formula, system, functional, remark, shortest bond length Ga-O [Å], longest bond length Ga-O [Å], bond length Ga-O (to the adsorbate) [Å]
hydroxyl-terminated beta-Ga2O3 (010) surface carrying 5.8 OH/nm² at terminal sites and 5.8 OH/nm² at bridging sites, "surface Ga atom (bonded to 4 O, and to O of the adsorbate; 1.9 Å below the adsorbate-free surface's top heavy atom) beside the adsorbed product of the step OH* + MeSO3H → O3SMe* + H2O, areal coverage of 0.73 per square nanometer", r2SCAN+rVV10, the product may have lower forms, 1.86, 2.02, 1.93